formula  symmetry  theory  remark  magnetic moment per atom [μB per atom]  lab value
Pb3S2I2  #12  HSEsol  -  0.00  -
V2Nb2O7F5  #1  r2SCAN+rVV10  -  0.00  -
KGaO2  P212121  DFT-r2SCAN  -  0.00  -
NdMnO3  Pnma  DFT-r2SCAN  4f moments left out  0.80  -
U3PN4  #166  DFT-r2SCAN  -  0.38  -
TbSI  #29  DFT-PBE  4f moments left out  0.00  -
ZnTi2N  #63  DFT-r2SCAN  -  0.00  -
AlBa3O4Cl  #140  DFT-r2SCAN  -  0.00  -
ZnNa2GeO4  #121  DFT-r2SCAN  -  0.00  -
FeCuCs2F6  #225  r2SCAN+U  -  0.00  -
AlSi4C4N  #82  r2SCANh  -  0.00  -
OsPS  P21/c  r2SCAN+rVV10  -  0.00  -
TlPO2F2  #11  rev-vdW-DF2  -  0.00  -
α-ThSi2-type LaSi2  #141  DFT-r2SCAN  -  0.00  -
CsBeSbF6  P21  DFT-r2SCAN  -  0.00  -
MgCN2  #122  r2SCANh  -  0.00  -
LaNi2Sb2  I4/mmm  DFT-r2SCAN  -  0.00  -
TlCrO3  R3c  DFT-r2SCAN  -  0.00  -
LiFe5O8  P63mc  r2SCAN+U  -  0.36  Li0.5Fe2.5O4 (alloy, spinel): saturation moment per atom = 0.371 μB (extrapolated to 0 K)
TaTiYO6  #8  DFT-r2SCAN  -  0.00  -
NaN3  C2/m  DFT-r2SCAN  -  0.00  -
CrCu2NaCl6  #148  DFT-PBE  -  0.30  -
Mo2CrO8  #12  r2SCAN+U  -  0.00  -
ReFe2Cl10  #12  r2SCAN+U+rVV10  the magnetic order is undecided  0.54  -
VBiO4  #125  DFT-PBE  -  0.00  -
PdMgF6  #148  r2SCAN+rVV10  -  0.00  -
FeMn2Ta2  #139  DFT-r2SCAN  -  0.00  -
Y8P3I8  R-3m  r2SCAN+rVV10  -  0.00  -
Sr2Li17  #191  DFT-r2SCAN  -  0.00  -
IrAgF6  #2  DFT-r2SCAN  the magnetic order is undecided  0.25  -
mixed-valence perovskite AuCsI3  -  DFT-PBE  -  0.00  -
SnGaSrH  #156  DFT-r2SCAN  -  0.00  -